Relaxed structures from a DFT study of interstitial H near the interface of Al2O3 on Si(001)

They can include metastable forms and reference structures, such as a clean host or a free molecule. Learned potentials proposed many of the starting structures, and made any amorphous part.

A periodic cell (Al54H5O93Si104, charge -1), relaxed in r2SCAN:
256
Lattice="10.8885 0 0 0 10.8885 0 0.0498 0.3116 31.9149" pbc="T T T"
O 4.111 7.12 0.057
Si 0.289 5.284 0.509
Si 5.142 5.928 0.533
Si 5.973 10.458 0.492
Si 8.382 2.6 0.557
Si 7.689 8.802 0.614
Si 10.686 0.459 0.691
Si 2.575 3.164 0.695
Si 3.092 8.249 0.69
Si 6.864 1.353 1.839
Si 1.473 6.916 1.763
Si 6.827 6.987 1.844
Si 9.445 9.745 1.833
Si 9.586 4.188 1.873
H 9.741 7.18 1.927
Si 1.436 1.537 1.971
Si 4.114 4.343 1.973
Si 4.295 9.7 2.007
Si 10.684 8.056 2.89
Si 5.497 2.83 3.15
Si 8.203 5.583 3.174
Si 2.785 0.105 3.271
Si 8.204 0.154 3.345
Si 0.005 2.853 3.317
Si 2.739 5.655 3.316
Si 5.535 8.272 3.362
Si 6.845 4.206 4.537
Si 1.299 9.556 4.464
Si 4.13 1.512 4.582
Si 1.386 4.248 4.638
Si 9.537 6.914 4.608
Si 9.573 1.497 4.691
Si 4.109 6.97 4.686
Si 6.884 9.64 4.698
Si 0.092 0.092 5.931
Si 5.494 5.559 5.949
Si 2.714 8.358 5.948
Si 5.481 0.15 5.981
Si 2.766 2.865 5.96
Si 8.189 2.886 5.976
Si 0.028 5.601 5.994
Si 8.246 8.283 6.022
Si 1.399 1.485 7.316
Si 6.847 1.511 7.347
Si 4.129 4.223 7.318
Si 9.56 4.231 7.347
Si 6.845 6.92 7.34
Si 1.411 6.968 7.337
Si 4.1 9.668 7.329
Si 9.613 9.676 7.335
Si 2.753 0.136 8.696
Si 8.235 0.141 8.687
Si 0.034 2.847 8.687
Si 5.477 2.879 8.692
Si 2.778 5.588 8.68
Si 8.211 5.586 8.713
Si 0.055 8.321 8.704
Si 5.476 8.302 8.683
Si 4.118 1.504 10.029
Si 1.401 4.225 10.027
Si 6.864 9.662 10.034
Si 9.569 1.498 10.09
Si 6.848 4.223 10.065
Si 4.135 6.934 10.068
Si 9.57 6.979 10.051
Si 1.395 9.671 10.088
Si 5.52 0.172 11.362
Si 2.744 2.843 11.382
Si 8.177 2.851 11.441
Si 0.045 5.609 11.37
Si 5.536 5.605 11.441
Si 2.759 8.288 11.42
Si 8.211 8.316 11.436
Si 0.029 0.131 11.475
Si 4.159 4.171 12.694
Si 9.539 4.287 12.711
Si 4.181 9.682 12.674
Si 1.402 1.514 12.808
Si 6.828 1.477 12.838
Si 1.378 6.929 12.785
Si 6.903 6.961 12.855
Si 9.519 9.674 12.855
Si 2.821 5.515 14.01
Si 10.841 2.936 14.061
Si 5.526 8.417 14.105
Si 2.852 10.985 14.064
Si 5.446 2.856 14.169
Si 8.271 5.567 14.233
Si 10.874 8.271 14.175
Si 8.148 0.142 14.282
Si 4.145 6.969 15.265
Si 1.439 4.19 15.369
Si 1.431 9.672 15.377
Si 9.495 1.655 15.53
Si 6.821 4.191 15.542
Si 4.096 1.467 15.565
Si 9.592 6.939 15.695
Si 6.761 9.676 15.726
Si 0.46 0.607 16.423
Si 2.159 2.285 16.577
Si 2.668 8.135 16.622
Si 5.68 5.899 16.651
Si 0.515 5.804 16.762
Si 7.948 2.727 17.049
Si 7.965 8.094 17.04
Si 5.584 0.426 17.102
O 1.572 7.013 17.18
O 6.843 6.896 17.31
O 6.958 1.381 17.523
H 4.88 5.36 17.768
O 3.592 8.722 17.801
H 0.152 0.326 17.855
O 2.198 2.36 18.244
O 0.426 5.037 18.211
O 8.508 8.748 18.411
O 8.278 3.351 18.482
O 5.183 0.377 18.745
Al 1.068 3.631 19.25
Al 1.611 0.857 19.286
O 1.508 10.031 19.288
Al 7.016 0.89 19.415
Al 3.735 8.275 19.459
O 8.779 0.614 19.61
O 2.51 4.678 19.588
O 5.438 7.629 19.598
O 0.341 2.059 19.683
Al 1.167 6.055 19.747
O 5.432 4.703 19.83
O 7.928 5.624 19.864
Al 8.645 9.64 19.942
Al 6.266 6.169 20.025
O 2.255 7.479 20.01
Al 7.626 3.785 20.149
O 10.697 7.214 20.095
O 6.579 2.299 20.324
O 6.905 10.168 20.329
Al 4.432 0.209 20.429
Al 0.863 8.787 20.362
O 2.887 1.054 20.518
Al 9.83 1.609 20.631
Al 3.913 4.434 20.573
O 0.29 4.687 20.581
Al 9.128 6.639 20.708
O 4.283 9.4 20.716
O 10.175 9.634 20.809
Al 6.027 8.711 20.985
O 8.087 8.115 21.098
O 9.071 3.142 21.164
O 4.138 3.041 21.628
O 6.109 6.634 21.781
O 5.227 0.735 21.934
O 10.621 0.939 22.044
O 3.415 5.505 21.999
Al 2.813 1.917 22.065
Al 5.853 2.505 22.073
O 6.932 4.065 22.057
O 1.385 9.221 22.118
Al 10.448 4.442 22.15
O 9.093 5.696 22.236
O 1.524 3.125 22.372
Al 10.645 10.043 22.522
Al 4.658 6.474 22.753
O 6.223 9.144 22.751
O 7.375 1.675 22.908
Al 8.216 8.451 22.901
Al 6.675 10.937 22.915
Al 8.332 3.126 22.974
Al 2.183 4.651 22.974
O 0.729 5.613 23.064
Al 7.229 5.582 23.104
O 10.006 8.309 23.185
O 8.363 10.226 23.249
O 2.183 0.904 23.343
O 3.987 7.969 23.269
O 10.076 3.175 23.449
Al 2.436 8.783 23.417
Al 0.431 1.811 23.52
O 5.303 2.734 23.97
O 5.493 5.573 23.984
Al 10.915 6.999 23.959
O 7.66 7.154 23.964
O 10.751 10.834 24.246
O 7.959 4.354 24.311
Al 4.99 9.186 24.287
O 3.007 4.115 24.411
O 5.748 10.836 24.511
O 1.473 7.856 24.582
Al 4.759 4.209 24.711
O 3.219 9.776 24.722
Al 9.136 10.502 24.843
Al 2.163 0.462 25.102
Al 5.088 1.432 25.102
O 1.052 2.071 25.299
O 10.25 6.17 25.362
Al 8.876 5.065 25.6
O 3.46 1.591 25.718
Al 7.404 7.683 25.658
O 5.713 8.289 25.65
O 8.547 9.063 25.695
Al 2.315 3.19 25.864
O 8.561 0.631 26.182
Al 2.007 8.447 26.211
O 7.718 6.095 26.447
O 1.445 10.231 26.436
O 4.488 4.354 26.486
O 1.855 4.951 26.49
O 5.891 2.04 26.565
O 9.883 4.222 26.807
O 3.476 7.444 26.769
Al 0.293 5.749 26.915
Al 3.378 5.708 27.073
Al 7.364 1.387 27.186
O 0.807 7.529 27.184
Al 5.188 8.112 27.424
Al 8.228 9.761 27.367
O 2.718 2.926 27.747
Al 4.725 2.877 27.678
O 7.263 8.288 27.675
Al 0.417 10.858 27.756
O 9.938 9.723 27.946
Al 9.689 2.979 27.997
O 7.974 2.66 28.184
Al 7.624 6.587 28.177
O 7.054 10.896 28.213
O 10.621 1.515 28.338
O 5.663 6.55 28.273
O 4.691 9.44 28.367
O 9.454 6.876 28.512
Al 10.644 8.136 28.484
O 4.425 1.363 28.747
O 0.544 5.225 28.67
Al 2.697 1.544 28.942
O 3.322 5.287 28.859
O 1.807 10.936 28.933
O 5.607 3.785 28.951
Al 1.917 4.197 28.965
Al 5.448 10.769 29.123
O 7.973 5.229 29.296
Al 5.011 5.408 29.431
Al 7.287 3.646 29.541
Al 9.832 5.407 29.618
O 9.931 3.524 29.672
O 1.653 2.669 29.912
O 0.561 8.6 29.881
Al 10.848 2.076 30.204
Al 1.407 9.948 30.392
O 5.668 10.968 30.834
O 0.399 0.43 31.039
O 5.557 5.534 31.04
O 10.342 6.008 31.149
H 8.117 8.729 31.131
O 7.553 3.168 31.154
H 3.456 2.834 31.548
O 2.662 9.6 31.466
O 9.805 2.018 31.861
O 1.514 4.499 31.889

A periodic cell (Al54H5O93Si104, charge -1), relaxed in r2SCAN:
256
Lattice="10.8885 0 0 0 10.8885 0 0.0498 0.3116 31.9149" pbc="T T T"
O 3.99 7.077 0.056
Si 8.376 2.552 0.541
Si 0.284 5.266 0.495
Si 5.08 5.934 0.521
Si 5.99 10.47 0.487
Si 7.701 8.807 0.613
Si 10.69 0.406 0.681
Si 2.597 3.196 0.666
Si 3.033 8.243 0.712
Si 6.852 1.364 1.849
Si 9.633 4.095 1.821
Si 1.377 6.953 1.811
Si 6.752 7.022 1.791
Si 1.438 1.553 1.926
H 9.379 6.732 1.889
Si 9.482 9.674 1.882
Si 4.12 4.344 1.983
Si 4.306 9.686 1.987
Si 8.473 5.836 2.861
Si 2.861 0.186 3.216
Si 5.571 2.905 3.181
Si 0.053 8.326 3.182
Si 8.213 0.148 3.333
Si 0.025 2.832 3.316
Si 2.722 5.669 3.304
Si 5.53 8.28 3.365
Si 6.988 4.351 4.449
Si 1.435 9.701 4.535
Si 4.189 1.573 4.574
Si 1.39 4.253 4.631
Si 9.601 6.989 4.597
Si 9.564 1.509 4.686
Si 4.118 6.96 4.68
Si 6.889 9.648 4.694
Si 8.181 2.935 5.936
Si 5.537 5.552 5.91
Si 0.082 0.137 5.958
Si 5.504 0.177 5.973
Si 2.79 2.89 5.954
Si 0.036 5.616 5.982
Si 8.254 8.294 6.017
Si 2.758 8.354 5.97
Si 1.425 1.515 7.321
Si 6.874 1.543 7.329
Si 9.565 4.243 7.329
Si 4.156 4.253 7.302
Si 6.848 6.928 7.324
Si 1.416 6.977 7.336
Si 4.127 9.698 7.331
Si 9.617 9.682 7.338
Si 2.767 0.154 8.698
Si 8.246 0.165 8.68
Si 0.044 2.873 8.679
Si 5.492 2.897 8.677
Si 2.798 5.604 8.672
Si 8.22 5.6 8.7
Si 0.066 8.333 8.704
Si 5.495 8.317 8.677
Si 4.136 1.526 10.023
Si 1.416 4.245 10.02
Si 9.576 6.989 10.045
Si 6.879 9.681 10.028
Si 9.584 1.517 10.082
Si 6.86 4.238 10.056
Si 4.149 6.952 10.062
Si 1.407 9.686 10.084
Si 5.533 0.189 11.356
Si 2.757 2.861 11.377
Si 8.188 2.868 11.434
Si 0.054 5.623 11.364
Si 5.549 5.62 11.434
Si 2.772 8.304 11.416
Si 8.22 8.33 11.43
Si 0.04 0.148 11.469
Si 4.173 4.187 12.689
Si 9.549 4.301 12.706
Si 4.194 9.699 12.668
Si 1.415 1.53 12.802
Si 6.841 1.492 12.833
Si 1.39 6.942 12.778
Si 6.914 6.974 12.849
Si 9.53 9.689 12.847
Si 2.832 5.528 14.005
Si 10.851 2.949 14.056
Si 5.536 8.43 14.098
Si 2.863 11 14.058
Si 5.459 2.869 14.165
Si 8.28 5.578 14.229
Si 10.884 8.283 14.166
Si 8.159 0.154 14.276
Si 4.157 6.982 15.259
Si 1.45 4.201 15.363
Si 1.444 9.682 15.368
Si 9.505 1.666 15.525
Si 6.833 4.201 15.542
Si 4.106 1.481 15.561
Si 9.602 6.949 15.688
Si 6.771 9.688 15.719
Si 0.47 0.615 16.414
Si 2.166 2.295 16.573
Si 5.69 5.91 16.647
Si 2.678 8.145 16.617
Si 0.524 5.813 16.755
Si 7.958 2.732 17.049
Si 7.974 8.103 17.032
Si 5.591 0.434 17.097
O 1.581 7.022 17.171
O 6.852 6.908 17.304
O 6.965 1.387 17.52
H 0.163 0.331 17.846
H 4.89 5.372 17.765
O 3.598 8.727 17.8
O 2.197 2.365 18.24
O 0.433 5.045 18.203
O 8.518 8.754 18.405
O 8.29 3.349 18.484
O 5.189 0.38 18.739
Al 1.061 3.633 19.245
Al 1.61 0.858 19.278
O 1.503 10.032 19.285
Al 7.019 0.888 19.412
Al 3.737 8.272 19.456
O 8.781 0.612 19.608
O 2.502 4.676 19.595
O 5.438 7.623 19.601
O 0.34 2.058 19.68
Al 1.164 6.055 19.746
O 5.423 4.702 19.827
O 7.926 5.618 19.865
Al 8.647 9.637 19.939
Al 6.263 6.161 20.031
O 2.254 7.479 20.006
O 10.695 7.214 20.095
Al 7.633 3.78 20.151
O 6.582 2.297 20.322
O 6.908 10.165 20.323
Al 4.432 0.21 20.424
Al 0.862 8.787 20.359
O 2.886 1.053 20.513
Al 9.833 1.603 20.63
Al 3.908 4.431 20.574
O 0.273 4.688 20.57
Al 9.13 6.631 20.709
O 4.284 9.401 20.709
O 10.174 9.632 20.809
Al 6.027 8.711 20.98
O 8.086 8.108 21.095
O 9.075 3.135 21.168
O 4.134 3.037 21.63
O 6.11 6.622 21.785
O 5.231 0.731 21.929
O 10.621 0.934 22.043
O 3.413 5.501 22.001
Al 2.802 1.919 22.06
Al 5.852 2.5 22.071
O 6.932 4.058 22.056
Al 10.451 4.43 22.148
O 1.384 9.22 22.116
O 9.093 5.688 22.238
O 1.513 3.129 22.359
Al 10.643 10.038 22.521
O 6.22 9.139 22.747
Al 4.658 6.467 22.756
O 7.374 1.669 22.907
Al 8.213 8.443 22.898
Al 6.673 10.932 22.914
Al 8.331 3.12 22.976
Al 2.181 4.647 22.974
O 0.728 5.608 23.058
Al 7.227 5.575 23.103
O 10.003 8.303 23.184
O 8.36 10.219 23.248
O 2.178 0.911 23.344
O 3.986 7.963 23.268
Al 2.435 8.776 23.414
Al 0.424 1.801 23.526
O 10.074 3.168 23.454
O 5.303 2.726 23.971
O 5.49 5.564 23.987
Al 10.91 6.99 23.955
O 7.655 7.148 23.964
O 10.746 10.831 24.245
O 7.953 4.345 24.31
Al 4.988 9.182 24.283
O 3.003 4.098 24.405
O 5.748 10.831 24.51
O 1.471 7.848 24.576
Al 4.753 4.199 24.711
O 3.219 9.777 24.71
Al 9.132 10.494 24.841
Al 2.165 0.456 25.102
Al 5.085 1.425 25.103
O 1.048 2.06 25.306
O 10.244 6.156 25.356
Al 8.87 5.055 25.599
O 5.708 8.284 25.649
O 3.458 1.585 25.728
Al 7.399 7.676 25.658
O 8.544 9.055 25.695
Al 2.309 3.185 25.87
O 8.56 0.623 26.183
Al 1.997 8.429 26.209
O 7.713 6.086 26.445
O 1.441 10.214 26.429
O 4.472 4.34 26.486
O 1.846 4.945 26.471
O 5.887 2.033 26.567
O 9.876 4.212 26.808
O 3.468 7.434 26.768
Al 0.287 5.728 26.909
Al 3.36 5.696 27.073
Al 7.362 1.378 27.184
O 0.796 7.509 27.174
Al 5.18 8.102 27.422
Al 8.225 9.75 27.367
Al 4.713 2.865 27.678
O 7.26 8.277 27.674
Al 0.413 10.845 27.748
O 2.702 2.923 27.763
O 9.936 9.708 27.95
Al 9.688 2.97 28.001
O 7.972 2.651 28.183
Al 7.618 6.576 28.175
O 7.05 10.886 28.209
O 10.612 1.498 28.337
O 5.658 6.539 28.266
O 4.689 9.427 28.374
O 9.447 6.862 28.512
Al 10.642 8.117 28.478
O 4.416 1.352 28.747
O 0.537 5.204 28.667
Al 2.689 1.536 28.945
O 5.597 3.777 28.95
O 3.309 5.281 28.859
O 1.805 10.923 28.922
Al 1.908 4.189 29.013
Al 5.446 10.761 29.121
O 7.967 5.214 29.294
Al 5 5.401 29.423
Al 7.277 3.633 29.536
Al 9.825 5.394 29.618
O 9.93 3.504 29.682
O 1.64 2.644 29.934
O 0.59 8.565 29.86
Al 10.831 2.035 30.199
Al 1.412 9.925 30.374
O 5.677 10.966 30.83
O 0.392 0.388 31.025
O 5.529 5.55 31.033
O 7.545 3.144 31.144
O 10.341 6.011 31.14
H 8.175 8.771 31.133
H 3.487 2.869 31.525
O 2.632 9.617 31.496
O 9.767 1.927 31.842
O 1.594 4.587 31.842

A periodic cell (Al54H5O93Si104, net moment 1 μB), relaxed in r2SCAN:
256
Lattice="10.8885 0 0 0 10.8885 0 0.0498 0.3116 31.9149" pbc="T T T"
O 1.445 4.253 0.011
O 3.918 7.051 0.042
Si 8.35 2.515 0.502
Si 0.22 5.29 0.506
Si 5.022 5.918 0.49
Si 5.992 10.406 0.479
Si 7.737 8.749 0.613
Si 10.686 0.403 0.657
Si 2.542 3.188 0.682
Si 2.999 8.239 0.708
Si 6.843 1.318 1.832
Si 9.555 4.083 1.79
Si 1.35 6.95 1.819
Si 6.715 6.973 1.75
Si 1.409 1.546 1.939
Si 9.481 9.68 1.884
Si 4.081 4.333 1.976
Si 4.304 9.651 1.989
Si 7.928 5.326 2.846
Si 5.473 2.807 3.14
Si 2.844 0.16 3.211
Si 0.068 8.36 3.182
Si 8.201 0.137 3.339
Si 10.883 2.857 3.314
Si 2.699 5.66 3.31
Si 5.549 8.258 3.371
H 8.846 6.284 3.846
Si 6.801 4.167 4.533
Si 4.136 1.527 4.605
Si 1.374 4.253 4.641
Si 1.441 9.702 4.554
Si 9.562 1.502 4.678
Si 4.105 6.96 4.67
Si 6.885 9.643 4.704
Si 9.781 7.189 4.832
Si 5.5 5.572 5.944
Si 0.078 0.145 5.968
Si 5.495 0.165 5.989
Si 2.769 2.886 5.969
Si 8.202 2.904 5.971
Si 2.764 8.35 5.984
Si 0.088 5.616 6.052
Si 8.241 8.362 6.101
Si 1.415 1.518 7.341
Si 4.143 4.239 7.327
Si 6.851 6.928 7.349
Si 6.859 1.537 7.354
Si 9.56 4.256 7.353
Si 1.449 6.986 7.385
Si 4.126 9.693 7.352
Si 9.624 9.727 7.392
Si 2.763 0.154 8.713
Si 8.247 0.195 8.725
Si 0.041 2.879 8.701
Si 5.487 2.896 8.7
Si 2.82 5.607 8.714
Si 8.216 5.602 8.728
Si 0.07 8.342 8.726
Si 5.495 8.318 8.701
Si 4.13 1.524 10.041
Si 1.418 4.247 10.04
Si 6.88 9.685 10.047
Si 9.584 1.539 10.12
Si 6.856 4.238 10.079
Si 4.163 6.956 10.098
Si 9.579 6.996 10.061
Si 1.408 9.691 10.108
Si 5.529 0.19 11.372
Si 2.755 2.86 11.393
Si 0.055 5.627 11.378
Si 2.772 8.306 11.436
Si 8.221 8.334 11.446
Si 0.04 0.153 11.489
Si 8.185 2.879 11.463
Si 5.555 5.622 11.462
Si 4.171 4.186 12.703
Si 9.55 4.31 12.725
Si 4.192 9.701 12.684
Si 1.414 1.532 12.819
Si 6.837 1.493 12.848
Si 1.389 6.944 12.793
Si 6.919 6.977 12.869
Si 9.529 9.692 12.862
Si 2.828 5.527 14.016
Si 10.848 2.951 14.067
Si 5.535 8.43 14.11
Si 2.86 11 14.072
Si 5.454 2.869 14.179
Si 8.282 5.583 14.247
Si 10.881 8.284 14.179
Si 8.155 0.154 14.287
Si 4.152 6.982 15.266
Si 1.448 4.199 15.373
Si 1.439 9.682 15.379
Si 9.501 1.666 15.531
Si 6.83 4.202 15.548
Si 4.103 1.48 15.571
Si 9.602 6.951 15.701
Si 6.769 9.687 15.728
Si 0.462 0.613 16.422
Si 2.162 2.291 16.58
Si 2.674 8.145 16.624
Si 5.684 5.909 16.652
Si 0.522 5.811 16.765
Si 7.971 8.101 17.038
Si 5.589 0.432 17.102
Si 7.953 2.73 17.052
O 1.578 7.021 17.173
O 6.849 6.905 17.302
O 6.962 1.385 17.518
H 4.881 5.368 17.766
O 3.601 8.728 17.8
H 0.147 0.326 17.851
O 2.198 2.358 18.243
O 0.43 5.038 18.207
O 8.516 8.753 18.406
O 8.29 3.348 18.483
O 5.19 0.372 18.74
Al 1.062 3.627 19.25
Al 1.61 0.85 19.283
O 1.501 10.025 19.274
Al 7.019 0.884 19.414
Al 3.739 8.265 19.456
O 8.781 0.609 19.604
O 2.505 4.671 19.589
O 5.441 7.618 19.593
O 0.341 2.051 19.682
O 5.429 4.695 19.822
Al 1.168 6.048 19.75
O 7.928 5.615 19.86
Al 8.647 9.636 19.94
Al 6.265 6.157 20.026
O 2.256 7.473 20.002
Al 7.629 3.778 20.15
O 10.697 7.207 20.092
O 6.581 2.293 20.319
O 6.908 10.163 20.327
Al 4.433 0.199 20.424
Al 0.862 8.78 20.352
O 2.888 1.042 20.511
Al 9.83 1.6 20.628
Al 3.912 4.424 20.567
O 0.28 4.68 20.574
Al 9.129 6.63 20.704
O 4.286 9.392 20.71
O 10.176 9.628 20.804
Al 6.03 8.703 20.976
O 8.086 8.106 21.088
O 9.073 3.133 21.165
O 4.135 3.031 21.623
O 6.111 6.619 21.779
O 5.228 0.726 21.927
O 10.614 0.928 22.044
O 3.413 5.494 21.994
Al 2.81 1.907 22.056
Al 5.851 2.495 22.065
O 6.931 4.054 22.052
Al 10.442 4.429 22.143
O 1.385 9.21 22.108
O 9.089 5.688 22.234
O 1.52 3.115 22.366
Al 10.648 10.031 22.515
Al 4.657 6.462 22.746
O 6.224 9.131 22.743
O 7.371 1.663 22.906
Al 8.211 8.44 22.891
Al 6.674 10.925 22.909
Al 8.329 3.114 22.972
Al 2.178 4.642 22.964
O 0.725 5.601 23.052
Al 7.226 5.571 23.095
O 10.001 8.299 23.176
O 2.179 0.895 23.333
O 3.987 7.957 23.26
O 8.359 10.213 23.251
O 10.072 3.167 23.45
Al 2.433 8.763 23.404
Al 0.428 1.804 23.51
Al 10.906 6.984 23.942
O 5.295 2.722 23.961
O 5.49 5.563 23.98
O 7.659 7.142 23.957
O 10.759 10.812 24.243
O 7.949 4.34 24.306
Al 4.987 9.172 24.274
O 2.996 4.113 24.41
O 5.742 10.82 24.502
O 1.469 7.834 24.567
Al 4.754 4.197 24.698
O 3.209 9.757 24.715
Al 9.143 10.476 24.837
Al 2.151 0.438 25.085
Al 5.077 1.415 25.084
O 1.04 2.05 25.295
O 10.248 6.152 25.35
Al 8.869 5.055 25.588
Al 7.402 7.671 25.646
O 5.713 8.281 25.643
O 3.45 1.571 25.704
O 8.558 9.039 25.7
Al 2.313 3.16 25.845
O 8.569 0.603 26.184
Al 2.001 8.429 26.191
O 7.718 6.087 26.442
O 1.437 10.21 26.426
O 4.483 4.333 26.474
O 1.843 4.91 26.518
O 5.879 2.01 26.555
O 3.47 7.427 26.749
O 9.873 4.216 26.804
Al 0.28 5.733 26.901
Al 3.377 5.693 27.047
Al 7.359 1.364 27.166
O 0.8 7.508 27.171
Al 5.182 8.1 27.409
Al 8.231 9.743 27.363
O 2.721 2.89 27.732
Al 4.718 2.851 27.661
O 7.253 8.28 27.679
Al 0.409 10.848 27.731
Al 9.677 2.97 27.985
O 9.941 9.709 27.962
O 7.965 2.646 28.158
Al 7.613 6.579 28.168
O 7.052 10.882 28.208
O 10.613 1.505 28.325
O 5.655 6.535 28.255
O 4.678 9.418 28.369
O 9.438 6.873 28.521
Al 10.648 8.115 28.477
O 0.517 5.213 28.67
O 4.425 1.344 28.761
O 3.306 5.272 28.83
Al 2.696 1.531 28.938
O 5.594 3.767 28.933
Al 1.902 4.18 28.888
O 1.801 10.925 28.916
Al 5.45 10.746 29.106
O 7.955 5.214 29.293
Al 4.99 5.387 29.393
Al 7.274 3.625 29.508
Al 9.811 5.396 29.607
O 9.908 3.502 29.677
O 1.638 2.671 29.895
O 0.592 8.551 29.872
Al 10.839 2.045 30.165
Al 1.412 9.923 30.357
O 5.693 10.902 30.827
O 0.404 0.399 31.014
O 5.487 5.534 31.017
O 7.511 3.109 31.119
O 10.285 6.025 31.15
H 8.225 8.698 31.145
H 3.42 2.881 31.524
O 2.607 9.636 31.518
O 9.747 1.904 31.824
